DFT results

Task: estimate the rev-vdW-DF2 result for an ordered monolayer of the alcohol C18H38O (R-OH → RO* + H*, R = octadecyl, H* on a surface anion) on bare β-Ga2O3(010) (4.37 molecules per nm², 3 per cell) (remark: this kind of calculation missed its lab check; such tilts were far too large).
Answer: mean tilt of the tails from the surface normal 39.7 degrees

Q: What does rev-vdW-DF2 give for an ordered monolayer of the carboxylic acid C7H6O2 (R-COOH → RCOO* + H*, R = phenyl, H* on a surface anion) on bare rutile TiO2(110) (5.23 molecules per nm², 2 per cell) (remark: this kind of calculation missed its lab check; sensitive to the slab's thickness; such tilts were far too large; not every molecule is bonded to the surface; protons moved, so the layer isn't quite the equation's product)?
A: The mean tilt of the tails from the surface normal is 1 degrees.

Task: estimate the rev-vdW-DF2 result for an ordered monolayer of the phosphonic acid C11H25O3P (R-PO(OH)2 → RPO3H* + H*, R = undecyl, H* on a surface anion) on bare GaN(10-10) (2.43 molecules per nm², 2 per cell) (remark: this kind of calculation missed its lab check; such tilts were far too large; protons moved, so the layer isn't quite the equation's product).
Answer: mean tilt of the tails from the surface normal 64 degrees

Q: What does rev-vdW-DF2 give for an ordered monolayer of the thiol C6H6S (R-SH → RS* + ½ H2, R = phenyl) on clean TiC(100) surface (3.06 molecules per nm², 2 per cell) (remark: this kind of calculation missed its lab check; such tilts were far too large)?
A: The mean tilt of the tails from the surface normal is 52.5 degrees.

Q: What does rev-vdW-DF2 give for an ordered monolayer of the phosphonic acid C7H9O3P (R-PO(OH)2 → RPO3H* + ½ H2, R = benzyl) on clean TiN(100) surface (3.2 molecules per nm², 2 per cell) (remark: this kind of calculation missed its lab check; such tilts were far too large)?
A: The mean tilt of the tails from the surface normal is 49.5 degrees.

Q: What does rev-vdW-DF2 give for an ordered monolayer of the sulfonic acid C18H38O3S (R-SO3H → RSO3* + H*, R = octadecyl, H* on a surface anion) on bare α-Al2O3(1-102) (2.74 molecules per nm², 2 per cell) (remark: this kind of calculation missed its lab check; such tilts were far too large)?
A: The mean tilt of the tails from the surface normal is 61 degrees.

Q: What does rev-vdW-DF2 give for an ordered monolayer of the sulfonic acid C8H18O3S (R-SO3H → RSO3* + H*, R = octyl, H* on a surface anion) on clean h-La2O3(0001) surface (2.99 molecules per nm², 2 per cell) (remark: this kind of calculation missed its lab check; such tilts were far too large; includes a rearrangement of the surface)?
A: The mean tilt of the tails from the surface normal is 58.5 degrees.